compound  system  theory  remark  ΔE_sol (host + rutile TiO2 → doped host + monoclinic HfO2) [eV per Ti]  change in E_vac(dopant side) − E_vac(far side) due to doping [eV]
slab model of the antipolar orthorhombic Pbca HfO2 (001) surface (free-standing, 6 cation layers)  a × b × c = 10.0 × 5.2 × 5.0 Å for indexing, unterminated, 1 Ti_Hf in a 52 Å² surface cell, dopants in the sub-surface cation layer  r²SCAN+rVV10  not checked against measurements  0.299  -0.20